Calculated properties

ωB97X-D3(BJ) predicts that gaseous C2H4⁺ (doublet, cation of: ethylene) has a net Hirshfeld charge on each CH2 fragment of 0.50 e and a spin population of each CH2 moiety from Hirshfeld analysis of 0.50. ωB97X-D3(BJ) predicts that gaseous CH2=C=CH2⁺ (doublet, cation of: allene) has a net Hirshfeld charge on each CH2 fragment of 0.42 e, a charge from Hirshfeld population analysis on the C atom with no H attached of 0.17 e, a spin population of each CH2 moiety from Hirshfeld analysis of 0.38 and a Hirshfeld spin population on the C atom not bonded to H of 0.24. ωB97X-D3(BJ) gives gaseous dioxane⁺ (doublet, cation of: 1,4-dioxane) a net Hirshfeld charge on each CH2 fragment of 0.26 e, a Hirshfeld charge on each O atom of -0.03 e, a spin population of each CH2 moiety from Hirshfeld analysis of 0.11 and a Hirshfeld spin population ρ_spin of each O of 0.28.